formula  space group  system  method  remark  density of states within about 0.4 eV of the Fermi energy [states/eV per atom]
barium copper mercury sulfide Ba2CuHgS4  P4/mmm  arsenic at the sulfur position (5-fold site), 1 of 16 replaced  DFT-PBEsol  doubtful  0.212
intermetallic Cu15Al4  P4/mmm  zinc at the aluminum position (site 2 of 2), 25% Zn doping  optB88-vdW  -  0.303
PtSeTe  P3m1  antimony at the tellurium position, 25% Sb doping  DFT-PBEsol  -  0.275
ordered NbS0.5Se1.5  P3m1  arsenic at the sulfur position, 1 of 4 replaced  PBE+D2  -  0.658
molybdenum mononitride  P63/mmc  -  PBE+rVV10L  -  0.394
intermetallic TiTa2NbAl12  Pmmm  neutral aluminum vacancy (site 5 of 6), periodic cell with 32 atoms  DFT (r2SCAN)  -  0.349
NbWS2Se2  P-6m2  neutral selenium vacancy, periodic cell with 24 atoms  PBE+D3(BJ)  -  0.314
intermetallic RbBi2  Fd-3m  potassium at the rubidium position, 1 of 8 replaced  revPBE+D3(BJ)  doubtful  0.419
TaW3CN3  P3m1  -  revPBE+SOC  -  0.292
cobalt palladium nickel silicide CoPdNiSi6  P3m1  platinum at the nickel position, 1 of 4 replaced  DFT (r2SCAN)  -  0.170
intermetallic Ti2AgCu  P4mm  niobium at the titanium position (next to 2 Ag, 4 Cu and 8 Ti), 1 of 16 replaced  DFT-PBEsol  -  0.614
Sn2Si4C3Ge3  P3m1  neutral Sn-on-Si antisite (site 1 of 4), 36-atom cell  DFT-PBEsol  -  0.134